First-principles data

W substituting for Mo (site 1 of 3) in TiMo3Al12 in Cm (1 in 6) was studied in DFT (PBEsol) (remark: doubtful: the average over energy may be far from the value at the Fermi level itself, and can even change the other way), where its electronic DOS in a window of about ±0.4 eV centered on the Fermi energy equals 0.386 states/eV per atom.
ordered Zr0.5Ti0.5AuIn2 in Cmmm was studied in SevenNet-0 (machine-learned potential), where its energy relative to the composition-weighted average of TiAuIn2 and ZrAuIn2 in their P4/mmm forms equals 2.141 meV atom⁻¹.
ordered GeS0.25Se0.5Te0.25 in Pm was studied in GW (G0W0@r²SCAN), where its calculated minimum direct band gap equals 1.220 eV.
Within DFT (PBEsol), substitutional Hg on the Ga site (Hg_Ga) (site 2 of 6) in a sheet of Ga6SeTe5 (1 in 18) (remark: doubtful) is found to have a WF of 5.0 eV.
Within DFT (PBEsol), FeNi2 in Cmcm is found to have an enthalpy of formation of -0.1 eV atom⁻¹.
Substitutional Si on the Sb site (Si_Sb) in PdPtSb2 in P-3m1 (1 in 18) was studied in r2SCAN meta-GGA, where its ΔE_sub equals -0.3 eV.
Within HSE06 hybrid DFT, a (010)-oriented surface of laurionite-type HIOSr (10.5 Å film) is found to have a specific surface energy of 0.4 J m-2.
A (11-20)-oriented surface of AsCNbZr in P-3m1 (6.7 Å film) was studied in HSE06 hybrid DFT, where its electronic DOS in a window of about ±0.2 eV centered on the Fermi energy equals 0.300 states/eV per atom.
BeCs2O2 in C2/m was studied in DFT (PBEsol), where its V/N equals 22 Å³/atom.
Substitutional vanadium on the Sr site in orthorhombic HfO3Sr in Pnma (1 in 8) was studied in LDA+U, where its calculated gap between the highest occupied and lowest unoccupied levels equals 1.696 eV.
A (110)-oriented surface of Hf2PtV in P4/mmm (4.6 Å film) was studied in optB86b-vdW, where its electronic DOS in a window of about ±0.2 eV centered on the Fermi energy equals 1.244 states/eV per atom.
Within HSE06 hybrid DFT, a neutral vacant Mg site (Va_Mg) in D019 Mg3Y (24-atom cell, Mg-rich) (remark: doubtful: it includes the strain energy of another functional's geometry) is found to have a ΔE_f of 1.4 eV.
Within OFR2, a neutral vacant Mg site (Va_Mg) (site 1 of 3) in Al2Mg6Sr in P4/mmm (72-atom cell, from the pure elements) (remark: doubtful: it includes the strain energy of another functional's geometry) is found to have a ΔE_f of 1.0 eV.
NiO4W in P2_1/c was studied in r2SCAN meta-GGA, where its shortest interatomic contact equals 1.864 Å.
A (10-10)-oriented surface of BaMnP2Se8 in P-3 (10.5 Å film) was studied in r²SCAN+rVV10, where its maximum atom-resolved spin moment equals 3.486 μB.
A neutral N vacancy (site 4 of 4) in Y6ScAlN8 in P2/m (32-atom cell, from the pure elements) was studied in r2SCAN meta-GGA, where its ΔE_f equals 4.0 eV.
Within HSE03+SOC, a nanosheet of Se2SnTe2Ti in P2/m (2 layers) is found to have a calculated E_g of 0.0 eV.
Within HSE06+D3, ZrSe2I2 in P-1 is found to have a calculated E_g of 1.9 eV.
A neutral Cu-on-Ag antisite (Cu_Ag) (site 2 of 3) in Ag6Cu in I4/mmm (35-atom cell) was studied in r2SCAN meta-GGA, where its electronic DOS in a window of about ±0.4 eV centered on the Fermi energy equals 0.265 states/eV per atom.
Within LDA+U, GeO6Ti2 in P4_2/mnm is found to have an orientationally averaged effective hole mass (harmonic average) of 1.714 mₑ.
A (110)-oriented surface of AuW in Pm-3m (9.0 Å film) was studied in MACE-MPA-0 (machine-learned potential), where its specific surface energy equals 0.5 J m-2.
Within SevenNet-0 (machine-learned potential), PtS4Ti in I4_1md is found to have an enthalpy of formation of -0.6 eV atom⁻¹.
A (010)-oriented surface of Ga5Ge in Cmmm (6.0 Å film) was studied in HSE06 hybrid DFT (remark: doubtful), where its electronic DOS in a window of about ±0.2 eV centered on the Fermi energy equals 0.451 states/eV per atom.
Within r2SCAN meta-GGA, a (101)-oriented surface of AlNb5Sn2 in I4/mcm (6.9 Å film) is found to have an electronic DOS in a window of about ±0.2 eV centered on the Fermi energy of 0.832 states/eV per atom.
Within HSE06 hybrid DFT, a (001)-oriented surface of Ag8Cu in P-1 (12.2 Å film) is found to have an electronic DOS in a window of about ±0.2 eV centered on the Fermi energy of 0.225 states/eV per atom.
A neutral Fe-on-Pd antisite (Fe_Pd) (next to 4 Fe and 8 Pd) in FePd7 in I4/mmm (32-atom cell, Fe-rich) was studied in HSE06 hybrid DFT (remark: doubtful: it includes the strain energy of another functional's geometry), where its ΔE_f equals -1.1 eV.
Within r2SCAN meta-GGA, neutral interstitial Sc (Sc_i) in OSc3Zr in Pm-3m (35-atom cell) is found to have a largest displacement of a host atom of 1.164 Å.
Within r²SCAN+SOC, Pd8PtTe6 in Cm (close pair) (remark: doubtful: it includes the strain energy of another functional's geometry) is found to have a pair association energy (negative favors association) of 0.112 eV.
Substitutional Zr on the Ti site (Zr_Ti) in NiTi2W in Fm-3m (1 in 16) was studied in r2SCAN meta-GGA, where its ΔE_sub equals 0.6 eV.
Bi3Cl4SbSe4 in Cm was studied in r²SCAN+D3(BJ), where its static dielectric constant ε_0 equals 27.
Within r2SCAN meta-GGA, substitutional Co on the Ni site (Co_Ni) in FeNiSe4 in C2/m (1 in 6) (remark: doubtful: it includes the strain energy of another functional's geometry) is found to have a ΔE_sub of -0.1 eV.
Within r²SCAN+SOC, substitutional Mo on the Hf site (Mo_Hf) in CuGaHfPd in F-43m (1 in 8) is found to have an electronic DOS in a window of about ±0.4 eV centered on the Fermi energy of 0.308 states/eV per atom.